Computed values

Compound  Symmetry  Case  Functional  Remark  Result
4H-SiC  -  vanadium-for-Si substitution neighboring F at an interstitial site, lowest-energy configuration for each charge state  DFT (r2SCAN)  not checked against measurements  relaxation volume in charge state -1 with the Fermi level at the valence band maximum 12.5 Å³; ΔV_rel (q = -1, E_F = E_C) 12.1 Å³; linear strain dependence of the formation energy under in-plane biaxial tension on (001), defect charge -1, Fermi level pinned at the valence band edge -297 meV/%; dE_f/dε for uniaxial stress ∥ [100] (ε > 0 in tension, q = -1, E_F = E_VBM, min. over orientations) -129 meV/%; max. dE_f/dε over orientations (uniaxial stress ∥ [100], tensile ε > 0, q = -1, E_F = E_VBM) -98 meV/%
sapphire (Al2O3)  -  C-for-Al substitution neighboring a La-for-Al substitution, lowest-energy configuration for each charge state  hybrid DFT (HSE06)  not checked against measurements  relaxation volume in charge state +2 with the Fermi level at the valence band maximum 19.4 Å³; ΔV_rel (q = +2, E_F = E_C) 35.8 Å³
Si-I  -  substitutional Au neighboring substitutional B, lowest-energy configuration for each charge state  DD-r²SCAN  -  relaxation volume in charge state +1 with the Fermi level at the valence band maximum -14.6 Å³; ΔV_rel (q = +1, E_F = E_C) -17.3 Å³; linear strain dependence of the formation energy under in-plane biaxial tension on (001), defect charge +1, Fermi level pinned at the valence band edge 114 meV/%; dE_f/dε for uniaxial stress ∥ [110] (ε > 0 in tension, q = +1, E_F = E_VBM, min. over orientations) 19 meV/%; max. dE_f/dε over orientations (uniaxial stress ∥ [110], tensile ε > 0, q = +1, E_F = E_VBM) 88 meV/%
HfZrO4  Pc  La on Zr's site next to a vacancy of O, an ordered alloy, in its lowest form at each charge  hybrid DFT (HSE06)  not checked against measurements  relaxation volume in charge state -1 with the Fermi level at the valence band maximum 9.4 Å³; ΔV_rel (q = -1, E_F = E_C) 7.7 Å³; linear strain dependence of the formation energy under in-plane biaxial tension on (001), defect charge -1, Fermi level pinned at the valence band edge -166 meV/%; rate of change of formation energy with axial tensile strain, stress applied along [100] only, charge -1, electron chemical potential at the valence band maximum -21 meV/%
beta-Ga2O3  -  F-for-O substitution neighboring a Zn-for-Ga substitution, lowest-energy configuration for each charge state  DD-r²SCAN  not checked against measurements  Ω_rel at q = 0 2.8 Å³; dE_f/dε for biaxial strain in the (001) plane, tension positive, q = 0 -49 meV/%; dE_f/dε (uniaxial stress ∥ [100], tensile ε > 0, q = 0) -2 meV/%
alpha-quartz SiO2  P3_221  Zr-for-Si substitution neighboring a Zr-for-Si substitution, lowest-energy configuration for each charge state  hybrid DFT (HSE06)  depends on the cell's size; not checked against measurements  relaxation volume in charge state +1 with the Fermi level at the valence band maximum 19.5 Å³; ΔV_rel (q = +1, E_F = E_C) 36.3 Å³
BN  F-43m  Mg on B's site next to Si on B's site, in its lowest form at each charge  DD-r²SCAN  not checked against measurements  Ω_rel at q = 0 16.4 Å³; lowest (most negative or least positive) strain derivative of the formation energy among defect orientations, (001) biaxial tension, q = 0 -672 meV/%; maximum dE_f/dε over defect orientations for biaxial tensile strain in the (001) plane, charge state 0 -637 meV/%; minimum ∂E_form/∂ε over orientations, uniaxial tension along [110] with lateral relaxation, charge state 0 -359 meV/%; rate of change of the formation energy with uniaxial-stress tensile strain along [110], q = 0, highest value over orientations -307 meV/%
ZrSiO4  I4_1/amd  In at an interstitial site, lowest-energy state along the hop path  hybrid DFT (HSE06)  not checked against measurements  relaxation volume in charge state +1 with the Fermi level at the valence band maximum 19.3 Å³; ΔV_rel (q = +1, E_F = E_C) 23.7 Å³
rutile GeO2  P4_2/mnm  Ga-for-Ge substitution neighboring a Si-for-Ge substitution, lowest-energy configuration for each charge state  DD-r²SCAN  not checked against measurements  Ω_rel at q = 0 -0.4 Å³
MgO  Fm-3m  Ga on Mg's site next to Ti on Mg's site, in its lowest form at each charge  DD-r²SCAN  the pair may not be bound; not checked against measurements  relaxation volume in charge state +2 with the Fermi level at the valence band maximum 3.0 Å³; ΔV_rel (q = +2, E_F = E_C) 23.8 Å³
zinc-blende GaAs  F-43m  O on As's site next to Sn on Ga's site, in its lowest form at each charge  DFT (r2SCAN)  -  Ω_rel at q = 0 -10.3 Å³; dE_f/dε for biaxial strain in the (001) plane, tension positive, q = 0 54 meV/%; minimum ∂E_form/∂ε over orientations, uniaxial tension along [110] with lateral relaxation, charge state 0 -25 meV/%; rate of change of the formation energy with uniaxial-stress tensile strain along [110], q = 0, highest value over orientations 77 meV/%
ZrSi2  Cmcm  He bound to the Zr vacancy, He coordinated by 10 Si  DFT (r2SCAN)  rough, from a coarse k-mesh  defect relaxation volume -4.8 Å³
monoclinic ZrO2  P2_1/c  Ti-for-Zr substitution neighboring a native O interstitial, lowest-energy configuration for each charge state  DFT (r2SCAN)  not checked against measurements  relaxation volume in charge state -2 with the Fermi level at the valence band maximum -1.6 Å³; ΔV_rel (q = -2, E_F = E_C) -1.9 Å³; linear strain dependence of the formation energy under in-plane biaxial tension on (001), defect charge -2, Fermi level pinned at the valence band edge 99 meV/%; rate of change of formation energy with axial tensile strain, stress applied along [100] only, charge -2, electron chemical potential at the valence band maximum 24 meV/%
zinc-blende GaP  F-43m  Si-for-Ga substitution neighboring a Ga vacancy, lowest-energy configuration for each charge state  DD-r²SCAN  the spin is unsure; not checked against measurements  Ω_rel at q = 0 -12.1 Å³; lowest (most negative or least positive) strain derivative of the formation energy among defect orientations, (001) biaxial tension, q = 0 38 meV/%; maximum dE_f/dε over defect orientations for biaxial tensile strain in the (001) plane, charge state 0 99 meV/%; minimum ∂E_form/∂ε over orientations, uniaxial tension along [110] with lateral relaxation, charge state 0 -13 meV/%; rate of change of the formation energy with uniaxial-stress tensile strain along [110], q = 0, highest value over orientations 60 meV/%
monoclinic HfO2  -  Sn-for-Hf substitution neighboring an Y-for-Hf substitution, lowest-energy configuration for each charge state  hybrid DFT (HSE06)  not checked against measurements  relaxation volume in charge state -1 with the Fermi level at the valence band maximum 7.9 Å³; ΔV_rel (q = -1, E_F = E_C) 7.9 Å³; linear strain dependence of the formation energy under in-plane biaxial tension on (001), defect charge -1, Fermi level pinned at the valence band edge -118 meV/%; rate of change of formation energy with axial tensile strain, stress applied along [100] only, charge -1, electron chemical potential at the valence band maximum -83 meV/%
WC-type TaN  -  Ni-for-Ta substitution  DFT-PBEsol  not checked against measurements  defect relaxation volume -2.5 Å³; formation energy sensitivity to equibiaxial tensile strain in the (001) plane, ∂E_form/∂ε 17 meV/%; dE_f/dε (uniaxial stress ∥ [100], tensile ε > 0) 6 meV/%
B1 TaC  -  N at an interstitial site, lowest-energy state along the hop path  RPBE  not checked against measurements  defect relaxation volume 11.2 Å³
Cu2O  Pn-3m  Cl-for-O substitution neighboring a N-for-O substitution, lowest-energy configuration for each charge state  DD-r²SCAN  not checked against measurements  Ω_rel at q = 0 12.3 Å³; lowest (most negative or least positive) strain derivative of the formation energy among defect orientations, (001) biaxial tension, q = 0 -51 meV/%; maximum dE_f/dε over defect orientations for biaxial tensile strain in the (001) plane, charge state 0 -11 meV/%; minimum ∂E_form/∂ε over orientations, uniaxial tension along [110] with lateral relaxation, charge state 0 -21 meV/%; rate of change of the formation energy with uniaxial-stress tensile strain along [110], q = 0, highest value over orientations -3 meV/%
Si2N2O  Cmc2_1  B-for-Si substitution neighboring an O vacancy, lowest-energy configuration for each charge state  DD-r²SCAN  not checked against measurements  relaxation volume in charge state -1 with the Fermi level at the valence band maximum -3.1 Å³; ΔV_rel (q = -1, E_F = E_C) -13.2 Å³; linear strain dependence of the formation energy under in-plane biaxial tension on (001), defect charge -1, Fermi level pinned at the valence band edge -5 meV/%; rate of change of formation energy with axial tensile strain, stress applied along [100] only, charge -1, electron chemical potential at the valence band maximum -52 meV/%
beta-Si3N4  -  antisite Si on the N sublattice neighboring antisite Si on the N sublattice, lowest-energy configuration for each charge state  DD-r²SCAN  not checked against measurements  relaxation volume in charge state -2 with the Fermi level at the valence band maximum 22.4 Å³; ΔV_rel (q = -2, E_F = E_C) 17.9 Å³; linear strain dependence of the formation energy under in-plane biaxial tension on (001), defect charge -2, Fermi level pinned at the valence band edge -517 meV/%; dE_f/dε for uniaxial stress ∥ [100] (ε > 0 in tension, q = -2, E_F = E_VBM, min. over orientations) -411 meV/%; max. dE_f/dε over orientations (uniaxial stress ∥ [100], tensile ε > 0, q = -2, E_F = E_VBM) 189 meV/%
zinc-blende InP  F-43m  Cd-for-In substitution neighboring antisite P on the In sublattice, lowest-energy configuration for each charge state  hybrid DFT (HSE06)  -  Ω_rel at q = 0 -11.6 Å³; lowest (most negative or least positive) strain derivative of the formation energy among defect orientations, (001) biaxial tension, q = 0 39 meV/%; maximum dE_f/dε over defect orientations for biaxial tensile strain in the (001) plane, charge state 0 54 meV/%; minimum ∂E_form/∂ε over orientations, uniaxial tension along [110] with lateral relaxation, charge state 0 -8 meV/%; rate of change of the formation energy with uniaxial-stress tensile strain along [110], q = 0, highest value over orientations 55 meV/%
cubic AlAs  -  Be-for-Al substitution neighboring a Be-for-Al substitution, lowest-energy configuration for each charge state  HSEsol  the pair may not be bound; not checked against measurements  relaxation volume in charge state -2 with the Fermi level at the valence band maximum -21.0 Å³; ΔV_rel (q = -2, E_F = E_C) -14.5 Å³; linear strain dependence of the formation energy under in-plane biaxial tension on (001), defect charge -2, Fermi level pinned at the valence band edge 104 meV/%; rate of change of formation energy with axial tensile strain, stress applied along [110] only, charge -2, electron chemical potential at the valence band maximum 51 meV/%
wurtzite GaN  P6_3mc  Li-for-Ga substitution neighboring H at an interstitial site, lowest-energy configuration for each charge state  HSEsol  not checked against measurements  relaxation volume in charge state -1 with the Fermi level at the valence band maximum 3.6 Å³; ΔV_rel (q = -1, E_F = E_C) -2.3 Å³; linear strain dependence of the formation energy under in-plane biaxial tension on (001), defect charge -1, Fermi level pinned at the valence band edge -39 meV/%; rate of change of formation energy with axial tensile strain, stress applied along [100] only, charge -1, electron chemical potential at the valence band maximum -13 meV/%
wurtzite AlN  -  C-for-N substitution neighboring a Ga-for-Al substitution, lowest-energy configuration for each charge state  DD-r²SCAN  not checked against measurements  relaxation volume in charge state -1 with the Fermi level at the valence band maximum 6.2 Å³; ΔV_rel (q = -1, E_F = E_C) -0.8 Å³; linear strain dependence of the formation energy under in-plane biaxial tension on (001), defect charge -1, Fermi level pinned at the valence band edge -237 meV/%; rate of change of formation energy with axial tensile strain, stress applied along [100] only, charge -1, electron chemical potential at the valence band maximum -84 meV/%